r²SCAN+rVV10 run on a-Al2O3, reaction Al-O + HCl → Al-Cl + H-O of one molecule with one Al-O bond, reaction product for a single bond of length 1.77 Å selected for low TS energy, target Al bound to 4 O, departing O bound to 3 Al at 91° and 138° from the bond (remark: a learned potential made the glass; other bonds change too; the molecule falls apart with next to no barrier; the attacked bond doesn't fully break) finished: d(Al–O) between the attacked and leaving atoms = 1.85 Å, r(Al_attacked–Cl_molecule) = 2.56 Å, distance between the attacking molecule's chlorine and the transferring hydrogen = 2.32 Å, distance of the transferred hydrogen atom from the leaving oxygen atom = 0.98 Å
DFT (r2SCAN) run on amorphous InGaZnO4 (cooled at 270 K/ps), O atom (bonded to 1 In and 2 Ga; 3.21 Å from the defect) at an O vacancy (charge +2; the missing O was bonded to 1 In, 1 Ga and 2 Zn; nearest metals In at 2.4 Å, Zn at 2.4 Å, Ga at 2.6 Å, Zn at 3.0 Å and Zn at 3.2 Å) (remark: such values missed their lab check; a learned potential made the glass) finished: ¹⁷O QCC (C_Q) = 5.27 MHz, asymmetry parameter η of the electric field gradient tensor = 0.47
HISS run on O vacancy that has trapped two H in amorphous In–Ga–Zn oxide of composition In:Ga:Zn = 1:1:2 (remark: a learned potential made the glass; not checked against measurements) finished: spread (1σ) of the +2/0 defect transition level over sites = 0.28 eV, transition energy E(+2/0), standard deviation over sites, after any downhill jump in each charge state = 0.30 eV
detailed balance with unit sticking on r²SCAN+rVV10//rev-vdW-DF2 run on surface-bound CH2NH on silicon-terminated Mo5Si3(110) (remark: the same calculation in rev-vdW-DF2 missed its lab check on binding energies) finished: common logarithm of the desorption rate coefficient k_des in s⁻¹ at 200 °C = -6.8, common logarithm of the desorption rate coefficient k_des in s⁻¹ at 300 °C = -2.5, common logarithm of the desorption rate coefficient k_des in s⁻¹ at 400 °C = 0.6
HISS run on zinc-blende GaAs (F-43m), Hf on Ga's site, net spin 0 μB at charge +1 and 1 μB at charge 0 (remark: such values missed their lab check) finished: vertical transition energy for radiative electron capture, initial charge state +1 = 0.21 eV, vertical photoionisation energy for electron release from charge state 0 = 0.38 eV, vertical emission energy for radiative capture of a hole by the defect in charge state 0 = 1.34 eV, vertical optical ionization energy, hole to the valence band, initial charge state +1 = 1.51 eV
harmonic transition-state theory on RPBE//rev-vdW-DF2 run on the reaction Hf(N(CH3)2)3N* → Hf(N(CH3)2)2N* + N(CH3)2* on Hf/N-terminated HfN(100) (remark: the program warned about an electronic state) finished: 200 °C forward rate constant, log10(k/s⁻¹) = 2.1, 300 °C forward rate constant, log10(k/s⁻¹) = 4.0, 400 °C forward rate constant, log10(k/s⁻¹) = 5.4, log10 kb (s⁻¹ per site, unit coverages) at 300 °C = 6.3
r²SCAN with half a core hole run on amorphous In2O3, O atom (of a hydroxyl; neighbours In at 2.18 Å (which has 5 O), In at 2.19 Å (5 O), In at 2.29 Å (7 O); H at 1.001 Å; 1.0 Å from the defect) at interstitial H (charge +1; as a hydroxyl; nearest metals In at 2.5 Å, In at 2.5 Å, In at 2.7 Å, In at 2.8 Å and In at 2.9 Å), 1 eV broadening, energy scale calibrated to ZnO's measured peak (remark: such values missed their lab check; a learned potential made the glass) finished: photon energy at which the O K-edge absorption cross section first reaches 0.25 Mb = 533.06 eV, centre of gravity of the oxygen K-edge X-ray absorption spectrum over 528–548 eV = 540.25 eV, O K-edge NEXAFS peak position (1st of 2) = 534.7 eV, energy of the 2nd of 2 peaks in the O K-edge XANES = 541.1 eV
optB88-vdW//rev-vdW-DF2 run on HCO adsorbed on Ru(10-15) precovered with 0.6 cymene per nm², 1.69 nm² cell, cymene: p-cymene (remark: the same calculation in rev-vdW-DF2 missed its lab check on clean surfaces; the search may have missed a lower arrangement of the layer) finished: formation energy relative to CH4(g), H2O(g) and H2(g) = 0.68 eV